[RPBE//rev-vdW-DF2] the reaction SiH4* → SiH3* + H* on Ni-terminated δ-Ni2Si(100) (axes b < a < c) precovered with 5.7 CO per nm², 1.05 nm² cell (remark: the layer rearranges into a higher form than its reference, and a lower one may exist; no saddle was found on the path; the top lies below the separated reactants or products): energy of the highest point on the proposed reaction path with respect to the isolated adsorbed products = -0.05 eV, apparent barrier along the proposed path, referenced to the gas-phase reactant = -0.54 eV, highest energy along the proposed pathway minus the clean-surface value, both relative to the gas phase = 0.54 eV
[r2SCAN+rVV10//rev-vdW-DF2] SiH3CH3(a) → SiH2CH3(a) + H(a) on Si-terminated NbSi2(10-12) predosed to a coverage of 9.1 Cl atoms/nm², 1.53 nm² cell (remark: the same calculation in rev-vdW-DF2 missed its lab check on clean surfaces' barriers; the surface itself rearranges; the layer rearranges into a higher form than its reference, and a lower one may exist; the layer rearranges into a lower form than its reference; the layer has a lower arrangement that the search missed; the search may have missed a lower arrangement of the layer; may include a further rebuilding of the surface; the barrier may be far too high, as the top wasn't joined to the reactant; getting through the layer probably has a higher barrier; no saddle, as the path falls straight to the products): energy of the highest point on the proposed reaction path with respect to the isolated adsorbed products = 0.40 eV
[r2SCAN+rVV10//rev-vdW-DF2] the reaction O3* → O2* + O* on Ir(111) precovered with 1.9 acac per nm², 1.61 nm² cell, acac: acetylacetonate (remark: the same calculation in rev-vdW-DF2 missed its lab check on clean surfaces' barriers; an adsorbed state may be short-lived; no saddle was found on the path): energy of the highest point on the proposed reaction path with respect to the isolated adsorbed products = 2.46 eV
[optB88-vdW//rev-vdW-DF2] elementary step N2O* → N2* + O* on N(CH3)2-covered Mo(110) with 4.5 preadsorbed N(CH3)2 per nm², 1.12 nm² cell (remark: the same calculation in rev-vdW-DF2 missed its lab check on clean surfaces' barriers; the barrier may be far too high, as the path may not begin at the reactant's lowest pose; the barrier may be far too high, as the top wasn't joined to the reactant; no saddle, as the path falls straight to the products): energy of the highest point on the proposed reaction path with respect to the isolated adsorbed products = 3.70 eV